First-principles data

r2SCAN+rVV10 gives La–K co-substituted CaTiO3 perovskite, 1 La + 1 K on Ca sites in a 8-f.u. cell (lowest arrangement found, stress-free, space group R3, pseudocubic axes a ≤ b ≤ c) (remark: this method missed its lab check; the perovskite cell's tilts and polarity may come from its cation order; the cell is polar, so this may be a frozen ferroelectric's response) a soft-mode frequency along a of 52 cm-1, a soft-mode frequency along b of 52 cm-1, a soft-mode frequency along c of 52 cm-1, a soft-mode share of the ionic permittivity along a of 0.65, a soft-mode share of the ionic permittivity along b of 0.65 and a soft-mode share of the ionic permittivity along c of 0.65.
DFT-PBEsol predicts that a (110) superlattice composed of the perovskites SrTiO3 and SrHfO3 (period of 2 and 2 cation planes, no applied stress, Pc, pseudocubic lattice vectors with a ≤ b) (remark: the same calculation in r2SCAN+rVV10 missed its lab check; the cell is polar, so this may be a frozen ferroelectric's response; omits the quantum motion that keeps real SrTiO3 non-polar) has a soft-mode frequency along a of 163 cm-1, a soft-mode frequency along b of 163 cm-1, a soft-mode frequency along c of 144 cm-1, a soft-mode share of the ionic permittivity along a of 0.10, a soft-mode share of the ionic permittivity along b of 0.10 and a soft-mode share of the ionic permittivity along c of 0.13.
r2SCAN+rVV10 predicts that a perovskite BaTiO3 supercell of 8 formula units with 1 Ba replaced by Bi and another 1 by Li (most favorable arrangement found, cell and ions relaxed, space group P4mm, referred to pseudo-cubic axes a ≤ b ≤ c) (remark: this method missed its lab check; the cell is polar, so this may be a frozen ferroelectric's response) has a soft-mode frequency along a of 83 cm-1, a soft-mode frequency along b of 83 cm-1, a soft-mode frequency along c of 179 cm-1, a soft-mode share of the ionic permittivity along a of 0.39, a soft-mode share of the ionic permittivity along b of 0.39 and a soft-mode share of the ionic permittivity along c of 0.30.
DFT-PBEsol gives RP Sr4Sn3O10 (unstressed P21/c phase, ideal Ruddlesden-Popper setting with a ≤ b) (remark: the same calculation in r2SCAN+rVV10 missed its lab check; the Ruddlesden-Popper cell can't hold tilts that may lower it) a soft-mode frequency along a of 227 cm-1, a soft-mode frequency along b of 227 cm-1, a soft-mode frequency along c of 151 cm-1, a soft-mode share of the ionic permittivity along a of 0.10, a soft-mode share of the ionic permittivity along b of 0.10 and a soft-mode share of the ionic permittivity along c of 0.22.
r2SCAN+rVV10 gives Na-substituted perovskite KTaO3 (1 Na on K sites per 8 formula units) (stress-free, space group Pm-3m, pseudocubic axes a ≤ b ≤ c) (remark: this method missed its lab check; its force constants are noisier than usual; the soft mode is very sensitive to the pseudopotentials) a soft-mode frequency along a of 76 cm-1, a soft-mode frequency along b of 76 cm-1, a soft-mode frequency along c of 76 cm-1, a soft-mode share of the ionic permittivity along a of 0.94, a soft-mode share of the ionic permittivity along b of 0.94 and a soft-mode share of the ionic permittivity along c of 0.94.
r2SCAN+rVV10 gives a (001) superlattice of perovskite SrTiO3 and CaTiO3 (3 and 1 cation planes in turn, stress-free, space group Pmc21, pseudocubic axes a ≤ b) (remark: this method missed its lab check; the cell is polar, so this may be a frozen ferroelectric's response; omits the quantum motion that keeps real SrTiO3 non-polar) a soft-mode frequency along a of 63 cm-1, a soft-mode frequency along b of 63 cm-1, a soft-mode frequency along c of 59 cm-1, a soft-mode share of the ionic permittivity along a of 0.12, a soft-mode share of the ionic permittivity along b of 0.12 and a soft-mode share of the ionic permittivity along c of 0.27.
DFT (LDA) predicts that perovskite KNbO3 ((110) film at -2% biaxial strain, space group Amm2, pseudocubic axes a ≤ b) (remark: the same calculation in r2SCAN+rVV10 missed its lab check; the cell is polar, so this may be a frozen ferroelectric's response; r2SCAN+rVV10 missed a lab check of how strain shifts anatase's soft mode) has a soft-mode frequency along a of 195 cm-1, a soft-mode frequency along b of 195 cm-1, a soft-mode frequency along c of 147 cm-1, a soft-mode share of the ionic permittivity along a of 0.30, a soft-mode share of the ionic permittivity along b of 0.30 and a soft-mode share of the ionic permittivity along c of 0.89.
r2SCAN+rVV10 gives anatase TiO2 co-doped with 3 V and 1 Li on Ti sites per 16 formula units (lowest in energy of the arrangements tried, cell shape and volume relaxed, space group P1, parent anatase cell axes with a ≤ b) (remark: this method missed its lab check; the cell is polar, so this may be a frozen ferroelectric's response) a soft-mode frequency along a of 71 cm-1, a soft-mode frequency along b of 63 cm-1, a soft-mode frequency along c of 346 cm-1, a soft-mode share of the ionic permittivity along a of 0.16, a soft-mode share of the ionic permittivity along b of 0.26 and a soft-mode share of the ionic permittivity along c of 0.18.
DFT (LDA) gives perovskite BaTiO3 with 1 Ba replaced by La and 1 Ti by Ga in a supercell of 8 formula units (one quasi-random supercell, stress: none, space group: R3m, pseudocubic axes: a ≤ b ≤ c) (remark: the same calculation in r2SCAN+rVV10 missed its lab check; the cell is polar, so this may be a frozen ferroelectric's response) a soft-mode frequency along a of 79 cm-1, a soft-mode frequency along b of 79 cm-1, a soft-mode frequency along c of 79 cm-1, a soft-mode share of the ionic permittivity along a of 0.26, a soft-mode share of the ionic permittivity along b of 0.26 and a soft-mode share of the ionic permittivity along c of 0.26.
DFT (LDA) gives BaZrO3 perovskite with 2 N on O sites and 1 oxygen vacancy per 8 f.u. (lowest-energy configuration found, zero stress, space group P1, pseudocubic axes with a ≤ b ≤ c) (remark: the same calculation in r2SCAN+rVV10 missed its lab check; functionals disagree on whether it's polar; the cell is polar, so this may be a frozen ferroelectric's response) a soft-mode frequency along a of 116 cm-1, a soft-mode frequency along b of 128 cm-1, a soft-mode frequency along c of 102 cm-1, a soft-mode share of the ionic permittivity along a of 0.12, a soft-mode share of the ionic permittivity along b of 0.12 and a soft-mode share of the ionic permittivity along c of 0.30.
r2SCAN+rVV10 gives perovskite BaTiO3 with 1 Ba replaced by Sr and 1 Ti by Zr in a supercell of 8 formula units (one quasi-random supercell, stress: none, space group: R3m, pseudocubic axes: a ≤ b ≤ c) (remark: this method missed its lab check; the cell is polar, so this may be a frozen ferroelectric's response) a soft-mode frequency along a of 238 cm-1, a soft-mode frequency along b of 238 cm-1, a soft-mode frequency along c of 238 cm-1, a soft-mode share of the ionic permittivity along a of 0.36, a soft-mode share of the ionic permittivity along b of 0.36 and a soft-mode share of the ionic permittivity along c of 0.36.